First-principles data

PBEsol ΔSCF on r2SCAN geometries run on zincblende GaAs (F-43m, cubic), hydrogen in an interstitial position next to zinc at the gallium position, charge 0, atom: As with 1 Zn at 2.38 Å and 3 Ga at 2.44 Å, 2.4 Å from the defect (remark: such values missed their lab check; one k-point can split like atoms by about 0.3 eV) finished: binding-energy shift of the As 3d photoemission peak from its position in the defect-free material = -0.17 eV